First-principles data

## InGaZnO4 (amorphous), Ga atom (bonded to 5 O at 1.83 to 2.08 Å), pristine, quenched model 4
r²SCAN results
remark: such values missed their lab check; a learned potential made the glass
⁷¹Ga quadrupole coupling C_Q (eQV_zz/h): 15.3 MHz
electric field gradient asymmetry parameter: 0.61